Calculated properties

r²SCAN+rVV10 run on SiBr₄ adsorbed on the clean Ru(0001) surface, coverage 0.99 per nm², intact (remark: this method missed its lab check; at best metastable, as a reacted form is lower in r2SCAN+rVV10) finished: binding energy to the surface (negative if bound) = -1.36 eV
ωB97M-V//r²SCAN+rVV10 run on (benzene)(1,3-cyclohexadiene)ruthenium adsorbed on hydroxylated anatase TiO2(001), with 4.7 terminal OH per nm², coverage 0.78 per nm², intact (remark: not checked against measurements; the real surface's reconstruction is left out) finished: binding energy to the surface (negative if bound) = -0.92 eV
RPA@PBEsol//r²SCAN+rVV10 run on pyridine adsorbed on Si(100)-(2×1), with one Cl on each dimer atom, coverage 0.85 per nm², intact (remark: not checked against measurements) finished: binding energy to the surface (negative if bound) = -0.25 eV
RPBE//rev-vdW-DF2 run on Mo((CH3)3CN)2(N(CH3)2)2 adsorbed on Mo(110) precovered with 3.4 C2H5 per nm², 1.75 nm² cell (remark: the same calculation in rev-vdW-DF2 missed its lab check on clean surfaces; the layer rearranges into a higher form than its reference, and a lower one may exist) finished: ΔE_ads (negative for stable adsorption) = 2.95 eV, change in adsorption energy relative to the clean surface (positive = weaker binding) = 3.38 eV
r²SCAN+rVV10 run on Sc(MeCp)3 adsorbed on hydroxylated α-Al2O3(0001), with 15.3 bridging OH per nm², coverage 0.73 per nm², intact (remark: not checked against measurements; partly dissociated, with a bond stretched by over 18%) finished: binding energy to the surface (negative if bound) = -0.95 eV
rev-vdW-DF2 run on SiHI₃ adsorbed on the Ni/Si-terminated NiSi(111) surface (remark: this method missed its lab check) finished: ΔE_ads (negative for stable adsorption) = -0.80 eV, ΔE_form with HI, SiH₄ and H₂ gases as the energy reference = -2.82 eV
RPBE//rev-vdW-DF2 run on MoOCl₂ on a tetragonal MoSi₂(110) surface terminated by both Mo and Si atoms (remark: the same calculation in rev-vdW-DF2 missed its lab check) finished: ΔE_ads (negative for stable adsorption) = -2.73 eV, formation energy referenced to solid Mo and gas-phase HCl, H₂O and H₂ = -2.15 eV
r²SCAN+rVV10 run on CH4 adsorbed on GaN(0001), with OH on three in four of the top Ga atoms and H2O on the rest, coverage 0.95 per nm², intact (remark: not checked against measurements; the slab has an unscreened polarization field; the surface is metastable, as it has a lower form) finished: binding energy to the surface (negative if bound) = -0.15 eV
rev-vdW-DF2 run on Co(CO)3(NO) adsorbed on bare CoSi2(111), ending in a Si-Co-Si trilayer, coverage 0.91 per nm², intact (remark: not checked against measurements; at best metastable, as a reacted form is lower in r2SCAN+rVV10) finished: binding energy to the surface (negative if bound) = -1.43 eV
RPA@PBEsol//r²SCAN+rVV10 run on ZrCl₄/a-SiO₂ with 4.1 surface OH groups per nm², coverage 0.69 per nm², intact (remark: not checked against measurements; distant slab atoms move, so it may depend on the cell's size; one small patch, and a learned potential made the glass; the surface is metastable, as it has a lower form) finished: binding energy to the surface (negative if bound) = -1.05 eV
HSE06-D3//r²SCAN+rVV10 run on clean p(2×2) Ge(100) with tilted (buckled) surface dimers and adsorbed MoF₆, coverage 0.78 per nm², intact (remark: the same calculation in r2SCAN+rVV10 missed its lab check; the program warned about an electronic state; partly dissociated, with a bond stretched by over 18%; the gap nearly closes, so it's sensitive to the cell and method) finished: binding energy to the surface (negative if bound) = -2.27 eV
ωB97M-V//r²SCAN+rVV10 run on adsorbed NO on fluorinated monoclinic-phase HfO₂(001) with a bridging F density of 7.6 nm⁻², coverage 0.95 per nm², intact (remark: not checked against measurements; one of several forms of this termination; the surface is metastable, as it has a lower form) finished: binding energy to the surface (negative if bound) = -0.51 eV
rev-vdW-DF2 run on MeSO3H adsorbed on Co(0001), with a full layer of H in fcc hollows, coverage 1.19 per nm², intact (remark: not checked against measurements) finished: binding energy to the surface (negative if bound) = -0.35 eV
vdW-DF2 run on SiMe3F adsorbed on bare W(110), coverage 0.88 per nm², intact (remark: the same calculation in r2SCAN+rVV10 missed its lab check) finished: binding energy to the surface (negative if bound) = -0.45 eV
optB88-vdW//rev-vdW-DF2 run on C2H6 adsorbed on N/Ti-terminated TiN(100) (remark: the same calculation in rev-vdW-DF2 missed its lab check) finished: ΔE_ads (negative for stable adsorption) = -0.33 eV, formation energy with CH₄(g) and H₂(g) as reference states = 0.38 eV
rev-vdW-DF2//r²SCAN+rVV10 run on TiI₄ adsorbate on a substrate-free MoS₂ monolayer, coverage 0.72 per nm², intact (remark: not checked against measurements) finished: binding energy to the surface (negative if bound) = -0.56 eV
optB88-vdW//rev-vdW-DF2 run on Al(CH₃CH(CH₂)CH₃)3 adspecies on the (110) surface of Al/Rh-terminated RhAl (remark: the same calculation in rev-vdW-DF2 missed its lab check; some starts fell apart, so it may be short-lived) finished: ΔE_ads (negative for stable adsorption) = -1.77 eV, E_form (ref. Al(s), CH₄(g), H₂(g)) = 5.81 eV
r²SCAN+rVV10 in VASP run on SiMe3(NMe2) adsorbed on bare Cu2O(111), coverage 0.81 per nm², intact (remark: not checked against measurements; the surface is metastable, as it has a lower form) finished: binding energy to the surface (negative if bound) = -1.82 eV
r²SCAN+rVV10 run on CF adsorbed on the Ir(111)(2×2)-O surface with O in fcc hollows at 1/4 ML, coverage 0.98 per nm², intact (remark: not checked against measurements; at best metastable, as a reacted form is lower in r2SCAN+rVV10; a bond of the surface opens) finished: binding energy to the surface (negative if bound) = -5.55 eV
optB88-vdW//rev-vdW-DF2 run on SiCl₃F/C54-TiSi₂(111) (Si-terminated) (remark: the same calculation in rev-vdW-DF2 missed its lab check) finished: ΔE_ads (negative for stable adsorption) = -0.48 eV, formation energy w.r.t. HF(g) + SiH₄(g) + HCl(g) + H₂(g) = -4.24 eV
ωB97M-V//r²SCAN+rVV10 run on adsorbed SiCl₄ on the Si₀.₅Ge₀.₅(100)-2×1 surface with singly H-terminated dimers (one H per dimer atom), coverage 0.82 per nm², intact (remark: not checked against measurements; one random arrangement of the alloy) finished: binding energy to the surface (negative if bound) = -0.43 eV
r²SCAN+rVV10 run on SiCl4 adsorbed on β-Si3N4(0001) with 6.0 Cl and 6.0 NH per nm², coverage 0.67 per nm², intact (remark: not checked against measurements) finished: binding energy to the surface (negative if bound) = -0.31 eV
rev-vdW-DF2 run on Si-terminated IrSi(011) slab (axes b < a < c) carrying adsorbed SiH₂Cl₂ (remark: this method missed its lab check; some starts fell apart, so it may be short-lived) finished: ΔE_ads (negative for stable adsorption) = -0.44 eV, ΔE_form with HCl, SiH₄ and H₂ gases as the energy reference = -2.03 eV
r²SCAN+rVV10 run on HCOOH adsorbed on bare α-MoO3(010), coverage 0.77 per nm², intact finished: binding energy to the surface (negative if bound) = -0.50 eV
rev-vdW-DF2 run on AlMe2Cl adsorbed on bare TaC(100), coverage 0.78 per nm², intact (remark: the same calculation in r2SCAN+rVV10 missed its lab check; counts from the monomer, though the vapour can be largely dimers) finished: binding energy to the surface (negative if bound) = -2.10 eV